yttrium orthoaluminate (Pmc2₁) by r2SCAN (remark: signs depend on the cell's orientation) => lattice-mediated part of the Pockels coefficient r42 0.32 pm/V
Co-Rh-Pt compound Co₆RhPt (P4/mmm) by r²SCAN + SOC => orbital magnetic moment of rhodium with spins along c 0.056 μB, orbital magnetic moment of platinum with spins along c 0.099 μB, m_L(Rh) with spins along the a direction 0.053 μB, m_L(Pt) with spins along the a direction 0.101 μB
low quartz (silica), nearest-neighbor Al_Si–Al_Si pair by r2SCAN (remark: the host may rearrange around Al_Si–Al_Si(+1)) => donor level (1+/0) above E_v -0.17 eV
nickel antimonide (Ni₅Sb₂) (C2/m) by r2SCAN => lowest plasmon energy 17.03 eV
gallium aluminum nitride (GaAl₂N₃) (Cc) by r2SCAN => Kurtz–Perry effective second-harmonic generation coefficient d_KP 1.41 pm/V, maximum second-order NLO coefficient d for co-polarized fundamental and SH waves 1.95 pm/V
TiV5C4 (C2/m) by r2SCAN => elastic constant C25 3.8 GPa
Ir1 O6 Pd1 Te1 (P-31c) by r2SCAN => absolute value of the spin moment μ_S at the Ir site (SOC included) 0.13 μB, total spin moment M_spin with spin–orbit coupling (SOC) 1.39 μB per formula unit
MnPd6Sn (P4/mmm) by r²SCAN + SOC => orbital magnetic moment of manganese with spins along c 0.015 μB, m_L(Mn) with spins along the a direction 0.016 μB
manganese iridium telluride (MnIr₂Te₆) (C2/m) by r²SCAN + SOC => anisotropy constant K 0.31 MJ/m³, magnetic anisotropy energy (MAE) 0.43 meV per magnetic atom
IrCuGe4 (I4/mcm), 193Ir Mössbauer spectrum by r2SCAN => ΔE_Q(Ir) -0.11 mm/s, main component V_zz of the EFG tensor at Ir -0.72 ×10²¹ V/m², η of the EFG at Ir 0.00
Pt-Au compound PtAu₃ (R-3m) by r2SCAN => bandwidth of hyperbolic dispersion 0.00 eV
Sr2TaIr4Ge3 (P-4m2) by r2SCAN => main component V_zz of the EFG tensor at Ta 1.69 ×10²¹ V/m²